| Compound | Space group | Case | Theory | Remark | Result | experiment |
|---|---|---|---|---|---|---|
| LiSr3IrO6 | R-3c | - | r²SCAN | - | lattice parameter a 9.633 Å; c-axis length 11.11 Å | - |
| monoclinic C6 Nb1 Ti5 | #12 | - | r²SCAN | - | lattice parameter a 5.333 Å; lattice parameter b 9.240 Å; c-axis length 5.336 Å; mass density 5.417 g cm⁻³; mean nearest-neighbour (NN) spacing 2.164 Å; β angle of the conventional unit cell 109.5 degrees | - |
| Ta3NbC4 | Pm-3m | - | PBEsol | - | incompressibility 340 GPa | - |
| monoclinic In2 Te1 | #12 | - | MACE-MPA-0 (machine-learned potential) | doubtful | formation energy -0.2 eV per atom | In2 Te1 (orthorhombic, Pnnm): formation enthalpy = -0.276 eV/atom (298 K) |
| tetragonal C1 Si5 | #115 | B_{C}, on 1 of 8 sublattice sites | PBEsol | - | near-Fermi-level density of states (DOS, window half-width ≈ 0.4 eV) 0.088 states/eV per atom | - |
| tetragonal Ru1 Zn1 Zr2(110) | #123 | 9.2 Å thick | r2SCAN+D3(BJ)-ATM | - | near-Fermi-level density of states (DOS, window half-width ≈ 0.2 eV) 0.575 states/eV per atom | - |
| trigonal N2 Sc3 Sn2 Zr1 | #156 | V_{Sn}^× (next to 3 Sc, 6 Sn and 3 Zr), 32 atoms per supercell | HSEsol | - | near-Fermi-level density of states (DOS, window half-width ≈ 0.4 eV) 0.362 states/eV per atom | - |
| WRu5 | P-62m | (10-10) surface, 12.2 Å film | r²SCAN | - | near-Fermi-level density of states (DOS, window half-width ≈ 0.2 eV) 1.067 states/eV per atom | - |
| trigonal Mo1 P1 | #156 | F_{P}, on 1 of 18 sublattice sites | r2SCAN+D3(BJ)-ATM | - | ΔE_sub 1.1 eV | - |
| rhombohedral Al6 Co1 Ni1(11-20) | #160 | 6.9 Å thick | r²SCAN | - | work function Φ 4.2 eV | - |
| orthorhombic Fe1 Ga12 Mn1 | #38 | V_{Ga}^× (next to 2 Fe and 9 Ga), 28 atoms per supercell | OFR2 | - | near-Fermi-level density of states (DOS, window half-width ≈ 0.4 eV) 0.372 states/eV per atom | - |
| monoclinic Nb1 Pt2 S8 Sn1 | #12 | V_{S}^× (site 3 of 4), 24 atoms per supercell | optB88-vdW | - | near-Fermi-level density of states (DOS, window half-width ≈ 0.4 eV) 0.347 states/eV per atom | - |